Calculated properties

PBEsol predicts that the band of the bend of OH bonded to Hf and Si (one mode per cell) at the reacting site before the step O-HfCl3* + N2H4 → O-HfCl2(NHNH2)* + HCl (earlier: HfCl4 binds at O-H and loses Cl as HCl) on α-cristobalite SiO2(101) with 4.9 single silanols per nm² (1.6 nm² cell) (remark: not checked against measurements) has an out-of-plane IR intensity per cell of 110 km/mol.
ωB97M-V//ωB97X-D3(BJ) gives gaseous RuF2(NH2)⁺ (triplet, cation of: amidodifluororuthenium) an electronic energy of the quintet relative to the triplet of 0.25 eV.
PBEsol at r2SCAN's lattice predicts that C on O's site in alpha-Al2O3 (space group R-3c) (charge -1, C2 symmetry, local vibrational mode: the 2nd highest of 2) (remark: its lab check passed, but had no case like this; may lie within the host's longitudinal optical band) has a wave number within the harmonic approximation of 870 cm-1.
PBEsol ΔSCF on r2SCAN geometries gives F on N's site next to P on N's site in wurtzite GaN (space group P63mc) (charge 0, atom: F with 3 Ga at 1.91 to 2.46 Å, part of the defect) (remark: such values missed their lab check, which had only other elements) a F 1s core-level shift with respect to F_N in the +2 charge state of -1.66 eV.
r2SCAN predicts that an O atom (bonded to 1 B at 1.38 Å and 2 Hf at 2.15 to 2.26 Å; bonded to the added B; 3.5 Å into the amorphous HfO2 from the electrode's outer plane) at interstitial B (2.4 Å into the amorphous HfO2 from the electrode's outer plane) in a stack of TiN(001)/a-HfO2/TiN(001) stack with 5.2 extra O atoms per nm² (remark: one small model of the interface; the stack has a lower, rebuilt form; includes a wider rearrangement of the stack) has a Bader charge on O in the ground state of -1.54 e and a core-hole-induced increase in on-site electron occupation for bands within about 1 eV of E_F of 0.00.
transition-state theory on ωB97M-V//r2SCAN+rVV10 gives the etch step (*Si)2(*SiH)SiH + HBr(g) → (*Si)2(*SiH)SiBr + H2(g) (HBr replacing H) on Si(100)(2×1)-H, one H atop each dimer atom (1.18 nm² supercell) (remark: r2SCAN+rVV10 missed its lab check on barriers) a common logarithm of the reaction frequency per free site in s⁻¹ at 25 °C, gas supplied at 1 Torr of -15.7, a common logarithm of the reaction frequency per free site in s⁻¹ at 250 °C, gas supplied at 1 Torr of -7.6, a common logarithm of the reaction frequency per free site in s⁻¹ at 600 °C, gas supplied at 1 Torr of -3.2, a log10 of the kinetic constant in s⁻¹ for the adsorbed molecule passing over the barrier at 25 °C of -8.9 and a log10 of the kinetic constant in s⁻¹ for the adsorbed molecule passing over the barrier at 250 °C of 0.2.
PBEsol on HSE06 geometries gives a H interstitial next to F at the O position in HfZrO4 (space group Pc) (polar orthorhombic phase, Hf and Zr in alternate (001) planes, charge -1, spin 1/2, on the O site with 1 Hf and 2 Zr at a mean 2.11 Å, about C1 symmetry, nucleus: Zr with 6 O at 2.12 to 2.48 Å, 1 F at 2.15 Å and 1 H at 2.16 Å, with the most spin) (remark: not checked against measurements; this charge is never the stable one) a ⁹¹Zr quadrupole coupling constant C_Q of 31.7 MHz.
LAK on r2SCAN geometries predicts that an In atom (bonded to 6 O at 2.06 to 2.37 Å) in low-density a-InGaZnO4 (ρ = 5.53 g/cm³) (undefected host, quenched structure no. 3) (remark: such values missed their lab check, which had only other elements; a learned potential made the glass) has an indium-115 quadrupolar coupling C_Q of 140 MHz.
ωB97X-D3(BJ) predicts that gaseous YCl2I⁺ (doublet, cation of: dichloroiodoyttrium) has a Hirshfeld charge of the yttrium atom of 1.01 e, a lowest Cl Hirshfeld atomic charge of -0.18 e, a highest Hirshfeld charge on any Cl atom of -0.12 e, a Hirshfeld charge of the iodine atom of 0.28 e, a Hirshfeld spin population on the Y atom of 0.01 and a minimum Hirshfeld spin population on any Cl atom of 0.00.
ωB97M-V//ωB97X-D3(BJ) gives gaseous IrMe(CO)⁺ (cation of: carbonyl(methyl)iridium) a multiplicity of the most stable spin state of 2.
PBEsol + Boltzmann transport with a constant mean free path predicts that TaReSi (space group Ima2) (r2SCAN-relaxed structure, c < a < b) (remark: the same calculation in r2SCAN missed its lab check) has an ordinary R_H (B ∥ a, B → 0, 295 K) of 12.0 ×10⁻¹⁰ m³/C, a low-field ordinary Hall constant at 295 K for a field applied along the b direction (positive if hole-like) of -7.55 ×10⁻¹⁰ m³/C, a low-field ordinary Hall coefficient R_H at 295 K for B ∥ c of 3.52 ×10⁻¹⁰ m³/C and a low-field ordinary Hall constant at 295 K, averaged over field directions (positive if hole-like) of 2.66 ×10⁻¹⁰ m³/C.
rev-vdW-DF2 predicts that the reaction H2O* + Cl* → HCl* + OH* on Al-terminated θ-CuAl2(001) has a TS O···H distance (bond cleavage) of 1.31 Å, a length of the forming H-Cl bond in the transition state of 1.49 Å, an abs(ν_imag) at the TS, rigid slab of 216 cm-1, a Bader charge on the adsorbate in the transition state (net) of -1.03 e and an E_ZPE(TS) − E_ZPE(IS) of -0.12 eV.